Computed values

LiGaS2 (space group No. 33), neutral sulfur vacancy (site 1 of 2), 32-site supercell by r2SCAN -> mean radial displacement of the defect's first coordination shell (positive outward) -0.109 Å, maximum host-atom displacement 0.543 Å
Cu2AlSn (space group P-6m2), neutral Al vacancy, 32-atom cell by PBEsol -> mean radial displacement of the defect's first coordination shell (positive outward) 0.062 Å, maximum host-atom displacement 0.126 Å
Zn2SnGeO6 (space group No. 146), neutral tin vacancy, 40-site supercell by PBE -> mean radial displacement of the defect's first coordination shell (positive outward) 0.144 Å, maximum host-atom displacement 0.468 Å
ZrTiSe2Te2 (space group No. 10), neutral zirconium vacancy, biaxially strained by -0.8% in the (001) plane (ordered-cell indices), supercell of 24 atoms by PBE+D3(BJ) -> mean radial displacement of the defect's first coordination shell (positive outward) -0.068 Å, maximum host-atom displacement 0.285 Å
Ni4As3Se5 (space group R3), neutral As-on-Ni antisite (next to 3 As and 3 Se), 24-atom cell by PBEsol -> mean radial displacement of the defect's first coordination shell (positive outward) 0.188 Å, maximum host-atom displacement 0.213 Å
Ni20B6Sn3 (space group No. 225), neutral boron vacancy, 29-site supercell by r2SCAN -> mean radial displacement of the defect's first coordination shell (positive outward) 0.007 Å, maximum host-atom displacement 0.032 Å
Li3CrO4 (space group No. 31), neutral lithium vacancy (site 2 of 2), 32-site supercell by PBEsol -> mean radial displacement of the defect's first coordination shell (positive outward) 0.140 Å, maximum host-atom displacement 0.201 Å
InGa2P3 (space group Cm), neutral Ga vacancy, 30-atom cell by PBEsol -> mean radial displacement of the defect's first coordination shell (positive outward) -0.219 Å, maximum host-atom displacement 0.286 Å
MgS (space group No. 156), neutral magnesium vacancy (site 3 of 8), 64-site supercell by r2SCAN -> mean radial displacement of the defect's first coordination shell (positive outward) 0.223 Å, maximum host-atom displacement 0.321 Å
SnZnSe2 (space group No. 160), neutral tin vacancy, 28-site supercell by PBE+D3(BJ) -> mean radial displacement of the defect's first coordination shell (positive outward) -0.012 Å, maximum host-atom displacement 0.254 Å
O3-NaCoO2, neutral oxygen vacancy, 28-site supercell by PBEsol -> mean radial displacement of the defect's first coordination shell (positive outward) -0.045 Å, maximum host-atom displacement 0.057 Å
In2Ga4As5Sb (space group No. 156), neutral indium vacancy (next to 4 As), 36-site supercell by r2SCAN -> mean radial displacement of the defect's first coordination shell (positive outward) -0.338 Å, maximum host-atom displacement 0.418 Å
beta-HfNCl, neutral hafnium vacancy, biaxially strained by +1.6% in the (0001) plane (ordered-cell indices), supercell of 24 atoms by PBE+D3(BJ) -> mean radial displacement of the defect's first coordination shell (positive outward) 0.148 Å, maximum host-atom displacement 0.178 Å
ordered Mg0.5Cd0.5Te (space group No. 156), neutral cadmium vacancy, 36-site supercell by LDA -> mean radial displacement of the defect's first coordination shell (positive outward) -0.276 Å, maximum host-atom displacement 0.318 Å
ordered In0.5Ga0.5As (space group No. 156), neutral indium antisite on the gallium site, 36-site supercell by PBEsol -> mean radial displacement of the defect's first coordination shell (positive outward) 0.122 Å, maximum host-atom displacement 0.123 Å
face-centered cubic Ti, neutral monovacancy, 27-site supercell by PBEsol -> mean radial displacement of the defect's first coordination shell (positive outward) 0.044 Å, maximum host-atom displacement 0.044 Å
Co3NiSi8 (space group No. 47), neutral cobalt vacancy (site 2 of 2), 24-site supercell by PBE -> mean radial displacement of the defect's first coordination shell (positive outward) -0.076 Å, maximum host-atom displacement 0.114 Å
HAl5O8 (space group P63mc), neutral O vacancy (site 3 of 4), 28-atom cell by r2SCAN -> mean radial displacement of the defect's first coordination shell (positive outward) -0.043 Å, maximum host-atom displacement 0.055 Å
melonite (NiTe2), neutral tellurium vacancy, 27-site supercell by PBE+D3(BJ) -> mean radial displacement of the defect's first coordination shell (positive outward) 0.166 Å, maximum host-atom displacement 0.170 Å
Li2VO2 (space group No. 12), neutral lithium antisite on the vanadium site, 30-site supercell by PBEsol -> mean radial displacement of the defect's first coordination shell (positive outward) 0.022 Å, maximum host-atom displacement 0.121 Å
MnS (space group R-3m), neutral Mn vacancy, 28-atom cell by r2SCAN -> mean radial displacement of the defect's first coordination shell (positive outward) 0.124 Å, maximum host-atom displacement 0.133 Å
Ga5Al3As8 (space group P3m1), neutral Ga vacancy (site 4 of 5), 48-atom cell by r2SCAN -> mean radial displacement of the defect's first coordination shell (positive outward) -0.174 Å, maximum host-atom displacement 0.200 Å
Si4C3Ge (space group No. 186), neutral silicon vacancy (site 1 of 2), 32-site supercell by PBEsol -> mean radial displacement of the defect's first coordination shell (positive outward) 0.235 Å, maximum host-atom displacement 0.560 Å
CsLuS2 (space group No. 194), neutral sulfur vacancy, 32-site supercell by PBEsol -> mean radial displacement of the defect's first coordination shell (positive outward) 0.078 Å, maximum host-atom displacement 0.078 Å